First-principles data

Calculations on the gas-phase complex formed between MoI4 and (CH3)3CNH2 before protolysis releases HI and leaves Mo((CH3)3CNH)I3 (triplet state) with ωB97X-D3(BJ) yield a distance between the Mo and I atoms whose bond is broken in the reaction of 2.58 Å, a bond order (Mayer) of the Mo–I bond broken on going from reactants to products of 1.18, a distance between the H and N atoms whose bond is broken in the reaction of 1.02 Å, a bond order (Mayer) of the H–N bond broken on going from reactants to products of 0.94, a separation of the molybdenum and nitrogen atoms between which the reaction forms a bond of 2.33 Å and a MBO(Mo–N) for the bond formed during the reaction of 0.38.
With ωB97X-D3(BJ), we obtain for the gas-phase protolysis MoI4 + CH3OH → Mo(CH3O)I3 + HI a d(Mo-I) for the reacting bond of reactant 1 of 2.53 Å, a MBO of the reacting Mo–I bond in reactant 1 of 1.28, a Hirshfeld atomic charge on molybdenum in reactant 1 of 0.34 e, a H–O bond length (reacting bond, second reactant) of 0.96 Å and a Mayer bond order of the second reactant's reacting hydrogen–oxygen bond of 0.98.
With ωB97X-D3(BJ), we obtain for the gas-phase protolysis MoHCp(CO)3 + HI → MoHI(CO)3 + CpH a r(Mo–I) for the bond formed in the first product of 2.59 Å, a first-product Mayer bond order for the newly created Mo–I bond of 1.03, a Mo Hirshfeld charge (first product) of 0.35 e, a new H–C bond length in the second product of 1.11 Å and a Mayer bond order of the new H-C bond in the second product of 0.92.
Calculations on the gas-phase protolysis MoO2I2 + (CH3)2NNH2 → MoO2(CH3N(CH3)NH)I + HI with ωB97X-D3(BJ) yield a d(Mo-I) for the reacting bond of reactant 1 of 2.57 Å, a MBO of the reacting Mo–I bond in reactant 1 of 1.12, a Hirshfeld atomic charge on molybdenum in reactant 1 of 0.75 e, a H–N bond length (reacting bond, second reactant) of 1.01 Å and a Mayer bond order of the second reactant's reacting hydrogen–nitrogen bond of 0.99.